DFT results

MgLa2RhO6 (magnesium lanthanum rhodium oxide) (P21/c, no. 14), (010) surface, 5.6 Å thick layer | HSE06 (remark: doubtful: this k-mesh is coarse for a metal) | EA 4.33 eV
HfSeTe (Pm, no. 6), isolated sheet, 1-layer | r²SCAN+D3(BJ) | EA 4.92 eV
(010) ordered In0.2Ga0.4Al0.4Sb surface (Cm, no. 8), 6.6 Å thick layer | HSE06 | EA 4.53 eV
(100) calcium orthostannate surface (Pbam, no. 55), 14.3 Å thick layer | SG4 | EA 3.50 eV
LiMnF4 (lithium manganese fluoride) (P21/c, no. 14), (010) surface, 7.0 Å thick layer | PBEsol | EA 5.58 eV
Pb2CdS3 (Cmcm), (001) surface, 5.8 Å film | HSE12 | EA 2.71 eV
KCrS2 (P-3m1), (11-20) surface, 7.2 Å film | TPSS | EA 2.96 eV
(010) Rb2CdSbH surface (P21/m, no. 11), 9.4 Å thick layer | PBEsol | EA 1.89 eV